1. Ca3PI3 [No. 214], T/K = 300: r2SCAN+rVV10 wavenumber below which vibrational modes carry 50% of the heat current 26 1/cm, wavenumber below which vibrational modes carry 90% of the heat current 57 1/cm